With DFT (PBE), we obtain for Ag3Pt [Pm-3m] an average DOS within approximately ±0.2 eV of the Fermi level of 0.321 states/eV per atom and an avg. Fermi velocity vF of 8.844 10⁵ m/s.

Calculations on Ge5N8Sn [I-4] with revTPSS yield a CBM effective mass of 0.14 m_0.

Calculations on carbon dioxide (CO2) [C2] ((001) plane strained biaxially by -1.5%) with PET-MAD-S 1.6+D3(BJ) (machine-learned potential) yield an E_strained − E_unstrained of 3.793 meV/atom and a mean in-plane normal stress in the tension-positive convention of -4.609 GPa.

With r2SCAN meta-GGA, we obtain for HfZr2TiSe8 [I-42m] a volume of 23.8 Å³/atom.